Calculated properties

Calculations on RbSmS₂(101̄1) covered by LaSF(001) with r2SCAN+rVV10 yield an interfacial work of separation of 0.42 J/m², a shortest interatomic distance across the interface of 2.90 Å and an interfacial dipole of 1.64 eV.

Calculations on Zn₂SnO₄(100) [spinel (110)] covered by BP(110) with r2SCAN+rVV10 yield an interfacial work of separation of 1.81 J/m², a shortest interatomic distance across the interface of 1.54 Å and an interfacial dipole of 0.01 eV.

With r2SCAN+rVV10, we obtain for FeCo(110) covered by ScAl₃(110) an interfacial work of separation of 3.88 J/m², a shortest interatomic distance across the interface of 2.39 Å and a Φ(ScAl₃) − Φ(FeCo) of -0.92 eV.

Calculations on the interface of β-Al₀.₇₅In₀.₅Ga₀.₇₅O₃ with β-Ga₂O₃, strained to β-Al₀.₇₅In₀.₅Ga₀.₇₅O₃ (001) with a dielectric-dependent hybrid + SOC (remark: this method failed a lab check: barrier for holes) yield a VBM of β-Al₀.₇₅In₀.₅Ga₀.₇₅O₃ relative to β-Ga₂O₃ of 0.005 eV.

With r2SCAN with HSE06 band edges, we obtain for the Pd₃Pb/GaAs(001) contact (remark: this method failed its lab check) an Ec − EF at the interface of 0.66 eV and an EF − Ev at the interface of 0.57 eV.

With r2SCAN with HSE06 band edges, we obtain for crystalline NbTiN₂/a-HfO₂, interfacial oxygen 4.5 nm⁻² (remark: a learned potential made the glass; doubtful) an EF − Ev at the interface of 3.279 eV.

Calculations on AlAs(110) on Si(110), lattice match 3 with r2SCAN+rVV10 (remark: this method missed its lab check) yield a VBM of AlAs relative to Si of -0.51 eV and a CBM of AlAs relative to Si of 0.42 eV.

Calculations on substitutional B on the Ge site at the NiGe(101)/Ge(111) interface (1.79·10¹⁴ at./cm²) with DFT (r2SCAN) (remark: an idealized interface; this method failed its lab check) yield an energy change on moving the impurity from the main interface site to a substitutional site in the germanium interior of 0.42 eV, a relative energy ΔE (Ge site, Ge atomic layer 6, main interface site = 0) of 0.34 eV, a ΔE (substituting for Ge in Ge atomic layer 3, relative to the main interface site) of 0.19 eV, an energy for Ge-site substitution in the second atomic layer of Ge with respect to the main interfacial site of 0.16 eV, a total energy with the impurity replacing Ge in the first atomic layer of Ge minus that with it at the main interface site of 0.00 eV and a total energy with the impurity replacing Ge in the first atomic layer of NiGe minus that with it at the main interface site of 0.19 eV.

With HSE06 + SOC, we obtain for the interface of Cd₀.₃₇₅Zn₀.₆₂₅S with Ge, strained to Ge (110) (remark: this method failed a lab check: barrier for electrons) a CBM of Ge relative to Cd0.375Zn0.625S of 0.168 eV.

Calculations on largely disordered BaOs/a-Al₂O₃, interfacial oxygen 2 nm⁻² with r2SCAN with HSE06 band edges (remark: a learned potential made the glass; doubtful) yield an EF − Ev at the interface of 5.274 eV.

Calculations on GeSe(001) on cubic LaAlO₃(110) with r2SCAN+rVV10 with HSE06 band edges yield a VBM of GeSe relative to LaAlO₃ of 2.71 eV and a CBM of GeSe relative to LaAlO₃ of -0.82 eV.

Calculations on BAs(110) on ZnSnAs₂(110) with r2SCAN+rVV10 with HSE06 band edges yield a VBM of BAs relative to ZnSnAs₂ of 0.32 eV and a CBM of BAs relative to ZnSnAs₂ of 1.43 eV.

With r2SCAN+rVV10 with HSE06 band edges, we obtain for W(110) on PbF₂(110) an Ec − EF at the interface of 2.35 eV.

Calculations on the interface of Ge₀.₁₈₇₅Si₀.₈₁₂₅ with Si, strained to Si (110) with HSE06 + SOC yield a CBM of Si relative to Ge0.1875Si0.8125 of -0.039 eV, a VBM of Ge0.1875Si0.8125 relative to Si of 0.207 eV, a computed band gap Eg of Ge0.1875Si0.8125 of 0.955 eV and a computed band gap Eg of Si of 1.123 eV.

Calculations on Sb(011̄5) covered by Ru₅Si₃(010) with r2SCAN+rVV10 yield an interfacial work of separation of 1.83 J/m², a shortest interatomic distance across the interface of 2.50 Å and a Φ(Ru₅Si₃) − Φ(Sb) of 0.64 eV.

Calculations on the interface of Al₀.₈₇₅In₀.₁₂₅P with GaP, strained to Al₀.₄₃₇₅Ga₀.₅₆₂₅P (001) with HSE06 + SOC yield a CBM of GaP relative to Al0.875In0.125P of 0.506 eV, a VBM of Al0.875In0.125P relative to GaP of -0.433 eV, a computed band gap Eg of Al0.875In0.125P of 2.114 eV and a computed band gap Eg of GaP of 2.187 eV.